DFT results

crystal & system & method & remark & result \\
\hline
a shorted capacitor of wurtzite Al0.75Sc0.25N (0001) between Ni(111) electrodes & 8 cation planes thick, ordered alloy with zigzag chains of the rarer cation, fcc Ni strained to fit the film, abrupt single-domain model, planes counted from the interface that the polarization points away from & r2SCAN+rVV10 & not checked against measurements & Fermi-level density of states of cation layer 7 0.0058 per eV per cation; Fermi-level density of states of cation layer 8 0.019 per eV per cation \\
amorphous InGaZnO4 (cooled at 3 K/ps) & O atom (bonded to 1 Ga and 2 Zn at 1.82 to 1.96 Å), defect-free, quenched sample 7 & HSE06 on r2SCAN geometries & such values missed their lab check; a learned potential made the glass & nuclear quadrupole coupling constant C_Q of ¹⁷O 5.42 MHz \\
aqueous conversion of [Cd(C2H2N3)(H2O)5]⁺ (octahedral, singlet, ligand bound by 1 ring N) to [Cd(C2H2N3)(H2O)4]⁺ (trigonal bipyramidal, singlet, ligand bound by 1 ring N) & balanced by liquid water; ligand, in any protonation state: 1,2,4-triazole & PBE0-D3(BJ)/SMD//B3LYP-D4 with no outer waters & not checked against measurements & standard Gibbs energy change at 25 °C -0.2 kJ/mol \\
Sn(NMe2)4 adsorbed on bare Ru(0001) & non-dissociative adsorption, θ = 0.99 nm⁻² & r2SCAN+rVV10 & partly dissociated, with a bond stretched by over 18%; at best metastable, as a reacted form is lower in r2SCAN+rVV10 & d$_{min}$(Sn_ads-Ru_surf) 2.78 Å; d$_{min}$(N_ads-Ru_surf) 2.13 Å; maximum change in Sn–N bond length upon adsorption 0.445 Å; maximum change in C–H bond length upon adsorption 0.029 Å \\
Si(110) surface with each topmost Si atom bonded to one H atom & etch step (*Si)(*SiH)SiF2 + HCl(g) → (*SiH)SiClF2 + *SiH (HCl breaking the Si-Si back bond; once the site has reacted with 1 HF), 1.25 nm² slab model & HSE06-D3(BJ)//r2SCAN+rVV10 with a ωB97M-V cluster correction & r2SCAN+rVV10 missed its lab check on barriers & forward barrier from the adsorbed state 2.09 eV; transition-state energy minus the sum of the isolated reactant energies 1.87 eV; E$_a$,rev 3.44 eV \\
2×1-reconstructed Si(001) with rebonded SB steps, otherwise H-terminated & reaction SiH2Cl2(g) → SiH2Cl* + Cl* (dissociative adsorption; SiH2Cl goes to the Ge atom and Cl to the Si atom) at two neighbouring rebonded atoms at a step's foot (bare Si and bare Ge), lateral cell area of 4.73 nm² & transition-state theory on HSE06-D3(BJ)//r2SCAN+rVV10 & r2SCAN+rVV10 missed its lab check on barriers; a barrierless path may exist & log₁₀ of the rate of crossing the barrier from the gas, per free site, in s⁻¹, at p = 1 Torr and T = 600 °C 4.3; log₁₀ of the rate of crossing the barrier from the gas, per free site, in s⁻¹, at p = 1 Torr and T = 800 °C 3.8; log₁₀ of the rate of crossing the barrier from the gas, per free site, in s⁻¹, at p = 1 Torr and T = 1000 °C 3.6 \\
the gas-phase dissociative ionization e⁻ + Ti(SMe)4 → Ti(SMe)3 + SMe⁺ + 2 e⁻ & - & ωB97M-V//ωB97X-D3(BJ) & not checked against measurements & thermochemical threshold at 0 K 11.95 eV \\
(101) face of alpha-cristobalite SiO$_2$ carrying 4.9 hydroxyls per square nanometre as single silanols & C atom (in C12H30HfN3; bonded to 3 H and C; one of 6 alike) of the adsorbed product of the step O-H* + Hf(NEt2)4 → O-Hf(NEt2)3* + HNEt2, adsorbed at a surface density of 0.61 × 10¹⁴ per cm² & r2SCAN+rVV10 & the product may have lower forms & bond length d(C-H) 1.09 Å; bond length d(C-C) 1.52 Å; z − z(top heavy atom of the adsorbate-free surface) 1.5 Å \\